Within hybrid DFT (HSE06), Rh_Mo in 2H-molybdenum diselenide (remark: this charge state isn't settled) is found to have a r_min(Rh–Se), charge state q = -2 of 2.38 Å and an off-center displacement of Rh (charge state -2) of 0.65 Å. The reaction B-N + H2S → B-SH + H-N of one molecule with one B-N bond in sp²-bonded a-BN (single site chosen for a low-energy TS and product: bond length 1.48 Å, B under attack bound to 3 N, departing N bound to 3 B with angles of 102° and 143° to that bond) was studied in r²SCAN+rVV10 (remark: barely checked against measurements; the glass is a bond-switching model; probably about 0.2 eV too low, to judge by coupled cluster on molecules; the highest of 2 saddles), where its reaction barrier measured from the free molecule and the empty glass equals 0.11 eV and its energy barrier relative to the most stable pre-reaction complex at the bond equals 0.64 eV. B diffusion along the Σ11 (113)[1-10] symmetric tilt grain boundary in bcc Mo was studied in RPBE (remark: the same calculation in r2SCAN missed its lab check), where its interstitial B migration energy along [1-10] equals 1.97 eV and its interstitial B migration energy along [33-2] equals 3.69 eV. the gas-phase ion-pair formation e⁻ + PdCl2(cod) → PdCl(cod)⁺ + Cl⁻ + e⁻ (cod: 1,5-cyclooctadiene) was studied in B2GP-PLYP-D3(BJ)//ωB97X-D3(BJ) (remark: not checked against measurements), where its thermochemical threshold at 0 K equals 6.40 eV. Within ωB97M-V//ωB97X-D3(BJ), gaseous Sc(iPr)Cl2 (name: dichloro(isopropyl)scandium) is found to have a C(2p) character of the hole left by vertical ionisation of 62 %, a Sc(3d) character of the hole left by vertical ionisation of 14 %, a H(1s) character of the hole left by vertical ionisation of 12 %, a residual weight of the vertically ionized orbital after projecting out the occupied free-atom shells of 6 % and an rms radius of the hole orbital for vertical ionization of 1.6 Å. the reaction Ni(CO)4* → Ni(CO)3* + CO* on Ni-terminated δ-Ni2Si(100) (axes b < a < c) precovered with 4.8 I per nm² (lateral cell area: 1.05 nm²) was studied in rev-vdW-DF2 (remark: the saddle has no imaginary mode on a rigid slab; the layer rearranges into a higher form than its reference, and a lower one may exist), where its Ni–C distance in the transition state, breaking bond equals 2.37 Å, its net QTAIM charge on the adsorbate in the transition state equals -0.63 e and its ZPE correction to Ea,fwd equals 0.00 eV. An O atom (of a hydroxyl; neighbours In at 2.23 Å (which has 6 O), In at 2.24 Å (6 O), Zn at 2.34 Å (6 O); H at 0.974 Å; 0.97 Å from the defect) at interstitial H (charge +1; as a hydroxyl; nearest metals In at 2.4 Å, Zn at 2.5 Å, Zn at 2.6 Å, In at 2.6 Å and In at 2.6 Å) in amorphous In-Ga-Zn oxide (In:Ga:Zn = 3:1:1) was studied in LAK ΔSCF on r²SCAN geometries (remark: a learned potential made the glass; without the cell's charged background, about 0.2 eV higher per unit of positive charge), where its EB(O 1s) − ⟨EB(O 1s, defect-free film)⟩ equals 1.21 eV. A metal with a share of the trapped electrons at an O vacancy (charge 0) in Ga-Zn-O in the amorphous phase (Ga:Zn at. ratio 1:1) was studied in LAK ΔSCF on r²SCAN geometries (remark: not checked against measurements; a learned potential made the glass; some sites include a lasting rearrangement of the glass), where its XPS binding-energy shift of Zn 2p from the zinc average in the defect-free film (highest value among 21 sites where the probed atom is Zn) equals 0.75 eV, its 1-standard-deviation spread of the Zn 2p XPS chemical shift over the 21 sites at which that atom is zinc equals 0.30 eV, its avg. ΔBE(Zn 2p) (5 sites bonded to 2 O, vs. mean Zn BE of the defect-free film) equals 0.35 eV and its avg. ΔBE(Zn 2p) (16 sites bonded to 3 O, vs. mean Zn BE of the defect-free film) equals 0.06 eV. The band of the O-H stretch of hydrogen-bonded OH bonded to Si (one mode per cell) at the reacting site before the step O-HfCl3* + iPrOH → O-HfCl2(OiPr)* + HCl (earlier: HfCl4 binds at O-H and loses Cl as HCl) on α-cristobalite SiO2(101) with 4.9 single silanols per nm² (1.6 nm² cell) was studied in r²SCAN+rVV10, where its ⟨d⟩ of the stretching bonds equals 0.969 Å, its Cartesian spring constant between the bonded atoms along the internuclear axis equals 45.3 eV/Å² and its HB length (H...Cl) equals 2.26 Å. Within DFT (r2SCAN), an Al vacancy near the interface of pseudomorphic Al0.25Ga0.75N on GaN(0001) (4.2 Å into the Al0.25Ga0.75N from interface 1, the Ga face, (0001), of GaN against Al0.25Ga0.75N, at a site bonded to 4 N) (remark: one site in one model; the same calculation in HSE06 missed its lab check) is found to have a (0/-1) charge transition level above the VBM of GaN of 0.99 eV, a (-1/-2) charge transition level above the VBM of GaN of 1.37 eV and a (-2/-3) charge transition level above the VBM of GaN of 1.67 eV. Within HSE06 ΔSCF on r²SCAN+rVV10 geometries, a surface Hf atom (bonded to 5 O, and to O of the adsorbate; 1.2 Å below the adsorbate-free surface's top heavy atom) beside reacted O3 (split into HO2 (with H from the slab, on Hf) and H2NO (with NH2 from the slab, with no bond to the surface)) on aminated m-HfO2(001) (3.8 μ-NH2 nm⁻², 3.8 μ-OH nm⁻²) (adsorbed at an areal density of 0.95/nm²) (remark: its lab check passed, but had no case like this; the surface is metastable, as it has a lower form; its calibration, in a metal, may not carry over; other products may be lower; less sure for a transition metal in a compound) is found to have a binding energy Eb of the hafnium 4f7/2 level with respect to the vacuum level of the surface without adsorbates (calibrated to one measured line) of 20.65 eV. the surface obtained from hydroxylated MgO(111) (13.1 bridging OH per nm²) by 9.8 OH-to-Cl substitutions per nm² (A = 0.92 nm² per surface cell) was studied in r²SCAN+rVV10 (remark: a rebuilt layer, which a real surface needn't reach; from a provisional projection), where its mean ICOHP per Cl-Mg bond, added Cl with 2 Mg neighbors equals -1.53 eV and its avg. Cl-Mg bond order from ICOBI, added Cl on 2 Mg equals 0.21. Within ωB97X-D3(BJ), the transition state of the gas-phase ligand exchange SiH2(CH3)(N(CH3)2) + BH3 → SiH3N(CH3)2 + BH2CH3 (on the singlet potential energy surface) is found to have an imaginary frequency magnitude of 184 cm⁻¹, a Si–B bond length (additional bond between the reactants) of 2.39 Å, an order of the additional silicon-boron bond between the two reacting species from Mayer analysis of 0.25 and a net Hirshfeld charge on the first reactant moiety of 0.21 e. MoCl5 adsorbed on NH2/NH3-terminated GaN(0001), 3 NH2 and 1 NH3 per 4 top Ga atoms (adsorbed as the whole molecule, 0.95 per square nanometre) was studied in r²SCAN+rVV10 (remark: not checked against measurements; the gap nearly closes, so it's sensitive to the cell and method; the slab has an unscreened polarization field), where its adsorption energy E_ads (negative = exothermic) equals -0.65 eV. The (Mg_Ga + Sn_Ga) complex in monoclinic gallium(III) oxide (charge +1, spin 1/2, on the Ga site with 6 O at a mean 2.00 Å and the Ga site with 6 O at a mean 2.00 Å, about C1 symmetry, nucleus: Sn with 6 O at 1.99 to 2.11 Å, part of the defect, 4.82 Å from the atom with the most spin) was studied in hybrid DFT (HSE06) (remark: the isotropic part lacks core polarization), where its smallest-magnitude ¹¹⁹Sn A-tensor principal component equals 0.96 MHz, its A(¹¹⁹Sn) principal value (middle in magnitude) equals 1.54 MHz and its largest-magnitude principal value of the ¹¹⁹Sn hyperfine tensor equals 1.66 MHz. the reaction Ir(cod)(Cp)* → Ir(cyclo[CCHCHCHCH])(cod)* + H* on Ir(111) precovered with 7.4 O per nm² (1.61 nm² cell, cod: 1,5-cyclooctadiene) was studied in harmonic transition-state theory on rev-vdW-DF2 (remark: this method missed its lab check on clean surfaces' barriers; the barrier may be too high, as the path starts above the reactants' lowest state; any barrier to entering the layer is left out; may be too fast, as any rise to the separated fragments isn't counted), where its log10 of the unblocked reaction probability per gas-surface encounter at 300 °C (no blocking by the layer) equals 0.0. Within rev-vdW-DF2, Al(N(CH3)2)(acac) adsorbed on Al-terminated Ni2Al3(10-11) (acac: acetylacetonate) is found to have a total net Bader charge summed over the adsorbate atoms of -1.23 e, a ΔΦ_ads at an area of 1.93 nm² per adsorbate of -0.52 eV and a wavenumber of the stiffest harmonic adsorbate mode of 3062 cm⁻¹. A surface Cu atom (bonded to 8 Cu, and to O of the adsorbate; 0.1 Å above the adsorbate-free surface's top heavy atom; one of 4 alike) beside adsorbed atomic O on clean Cu(100) (adsorbed at an areal density of 0.99/nm²) was studied in r²SCAN on r²SCAN+rVV10 geometries, where its Q_Bader of Cu (ground state) equals 0.23 e and its Bader atomic charge q(Cu) in the core-hole final state, hole charge counted equals 0.69 e. An In atom (bonded to 6 O; 2.31 Å from the defect) at an O vacancy (charge +2; the missing O was bonded to 4 In; nearest metals In at 2.0 Å, In at 2.3 Å, In at 2.5 Å, In at 2.6 Å and In at 3.1 Å) in a-In–Ga–Zn–O with cation ratio In:Ga:Zn = 4:1:1 was studied in LAK on r²SCAN geometries (remark: such values missed their lab check, which had only other elements; a learned potential made the glass; includes a lasting rearrangement of the glass), where its ¹¹⁵In quadrupole coupling C_Q (eQV_zz/h) equals 183 MHz. Within ωB97M-V//r²SCAN+rVV10, the reaction Al(THF)2* + 3 F* → Al vacancy + AlF3(THF)2(g) at a top Al atom (originally bonded to 6 F) on (01-12) surface of α-AlF3 at its hexacoordinate site (A = 1.92 nm² per surface cell) (remark: not checked against measurements; a state may be metastable) is found to have a desorption energy (E_des) of the etch product of 5.05 eV. Within B3LYP-D4/C-PCM, the third transition state in the aqueous cleavage of the Ti-N bond of Ti(OH)3-NHTi(OH)3 (a cluster model of the oxidised surface of a nitride of Ti) by HO2⁻ (keeping its O-O bond) (3 further explicit waters, etchant at 1 mol/L, a path on which the metal first binds the new group; at this point: H transfer) is found to have a Ti–N distance to the leaving group of 2.171 Å and an imaginary frequency magnitude of 683 cm⁻¹. diffusion of the Ti vacancy in bulk C54 TiSi2 was studied in r²SCAN+rVV10 (remark: the same calculation in r2SCAN missed its lab check), where its Em equals 3.91 eV. An O atom (bonded to 2 In and 2 Ga; 2.71 Å from the defect) at interstitial H (charge -1; as H on metal; nearest metals Ga at 1.6 Å, In at 2.3 Å, In at 3.0 Å, Ga at 3.4 Å and In at 3.5 Å) in In-Ga-O in the amorphous phase (In:Ga at. ratio 3:1) was studied in LAK on r²SCAN geometries (remark: such values missed their lab check; a learned potential made the glass; usually not the lowest form at this charge; includes a lasting rearrangement of the glass; the sign means little, as η is near 1), where its ¹⁷O NMR quadrupolar coupling parameter C_Q equals -2.34 MHz. Within PBEsol on HSE06 geometries, the (Hf_Al + V_O) complex in theta-aluminum oxide (charge 0, spin 1/2, on the Al site with 6 O at a mean 1.93 Å and the O site with 3 Al at a mean 1.79 Å, about Cs symmetry, nucleus: Al with 3 O at 1.78 to 1.83 Å, 2.86 Å from the atom with the most spin, mean of 2 alike) is found to have an e²qQ/h of ²⁷Al of 5.47 MHz and a Voronoi atomic spin population ρ of 0.138 electrons. strontium-doped tetragonal Hf0.5Zr0.5O2 (space group P42/nmc) with Sr on 3.12% of its cation sites and compensating vacancies on 1.56% of its O sites (in-plane lattice fixed to the polar phase's (001) plane at -2% biaxial strain, most stable orientation of this phase, one Zr16Hf15SrO63 special quasirandom structure) was studied in DFT (r2SCAN) (remark: the same calculation in r2SCAN+rVV10 missed its lab check; the tetragonal cell has distorted in this method), where its total energy relative to the ferroelectric orthorhombic (Pca2_1) film equals 32.7 meV per formula unit. Within HISS, regular Si-Si bond + H, near the SiO2/Si0.5Ge0.5(001) interface (Si0.5Ge0.5 strained to Si) (Si0.5Ge0.5 side of interface 1, d = 1.6 Å) (remark: one site in one model; not checked against measurements) is found to have a binding energy Eb referenced to an isolated H atom, positive for a bound state, with the defect charge unchanged at +1 of 2.78 eV, a binding energy of H in the p-type limit (EF at the Si0.5Ge0.5 VBM, free-atom reference, positive if bound) of 1.48 eV and an E_bind(H) (isolated-atom reference, exothermic positive, EF at midgap of Si0.5Ge0.5) of 0.99 eV. The (Na_Zn + S_O) complex in ZnO (zinc oxide) (charge 0, spin 1/2, about C3v symmetry, nucleus: O with 4 Zn at 1.96 to 1.98 Å, 3.21 Å from the atom with the most spin, mean of 3 alike) was studied in hybrid DFT (HSE06) (remark: this charge is never the stable one), where its oxygen-17 hyperfine interaction tensor eigenvalue closest to zero equals -0.04 MHz, its intermediate-magnitude principal value of the ¹⁷O hyperfine tensor equals -0.06 MHz, its ¹⁷O A-tensor eigenvalue of largest magnitude equals -25.8 MHz and its core-polarization contribution to the ¹⁷O isotropic hyperfine coupling constant equals 7.36 MHz. Within harmonic transition-state theory on RPBE//rev-vdW-DF2, the elementary step Ni(CO)* → Ni* + CO* on the Al-terminated NiAl(100) slab (remark: the barrier may be too low, as DFT didn't follow the whole path) is found to have a log10(kf/s⁻¹) at 200 °C of 1.2, a log10(kf/s⁻¹) at 300 °C of 3.2, a log10(kf/s⁻¹) at 400 °C of 4.6 and a lg(k_rev/s⁻¹) at 300 °C, site-normalised, unit coverages of 9.3. Within HSE06 on r²SCAN geometries, a Ga atom (bonded to 4 O; 3.73 Å from the defect) at an O vacancy holding one H (charge -1; as H on metal; the missing O was bonded to 3 In and 1 Zn; nearest metals Zn at 1.7 Å, In at 1.9 Å, In at 2.0 Å, In at 2.4 Å and Ga at 3.7 Å) in a-In–Ga–Zn–O with cation ratio In:Ga:Zn = 2:1:1 (remark: such values missed their lab check; a learned potential made the glass; it may ionize in a larger cell; metals trap two of the electrons, and in HSE06 such forms are almost never as stable as charge +1) is found to have a NQCC C_Q for Ga-71 of -10.6 MHz. The band of the Al-O stretch of O bonded to Al and Ga (mixed with the Ga-O stretch of O bonded to Al and Ga; one mode per cell) at the reacting site after the step AlMe2* → AlMe* + Me* (earlier: AlMe3 monomer dissociates at its bond to Me) on clean a-InGaZnO4 (A_cell = 1.2 nm²) was studied in DFT-PBEsol (remark: one small patch, and a learned potential made the glass; the product may have lower forms), where its ⟨d⟩ of the stretching bonds equals 1.698 Å. CF2 adsorbed on bare TaC(100) (coverage 0.78 per nm², intact) was studied in r²SCAN+rVV10 (remark: this method missed its lab check; at best metastable, as a reacted form is lower in r2SCAN+rVV10), where its adsorption energy E_ads (negative = exothermic) equals -2.00 eV. Co(CH2CHCH2)(CO)3* → Co(CH2CHCH)(CO)3* + H* on Cl-precovered Co/Si-terminated CoSi(100) (6.4 Cl/nm²) (lateral cell area: 1.56 nm²) was studied in r²SCAN+rVV10//rev-vdW-DF2 (remark: the same calculation in rev-vdW-DF2 missed its lab check on clean surfaces' barriers; the surface itself rearranges; the energy of spin polarization is rev-vdW-DF2's; the layer rearranges into a higher form than its reference, and a lower one may exist; the barrier may be too high, as the path starts above the reactants' lowest state; the slab's lower magnetic state isn't used), where its activation barrier relative to the adsorbed reactant equals 0.81 eV.